Computed values

With rev-vdW-DF2//r²SCAN+rVV10, we obtain for the reaction O-H* + Ru(EtCp)2 → O-Ru(EtCp)* + EtCpH (Ru(EtCp)2 = bis(ethylcyclopentadienyl)ruthenium) at a full inhibitor layer of trimethoxy(propyl)silane (bound by Si(nPr)(OMe)3 + H* → SiC5H13O2* + CH4O; 2.3 per nm²), less one molecule per cell, on hydroxylated monoclinic ZrO2(-111), with 4.5 bridging OH per nm² (1.33 nm² cell) (remark: not checked against measurements) a transition-state energy (relative to the separated reactants) of 2.02 eV, an activation barrier (from the adsorbed state) of 3.04 eV, a shift of the transition-state energy by the inhibitor (inhibited less uninhibited surface, each at its best site) of 1.13 eV, a reaction energy (from the separated reactants to the adsorbed products) of 1.47 eV and a reaction energy (from the separated reactants to the separated products) of 0.99 eV.
Calculations on gaseous Bi(NMe2) (name: (dimethylamido)bismuth) with ωB97M-V//ωB97X-D3(BJ) (remark: a ground state's spin is unsure; spin-contaminated) yield a Bi 6p share of the orbital emptied by vertical ionization of 56 %, a N 2p share of the orbital emptied by vertical ionization of 35 %, a H 1s share of the orbital emptied by vertical ionization of 7 % and a root-mean-square radius of the orbital emptied by vertical ionization of 2.0 Å.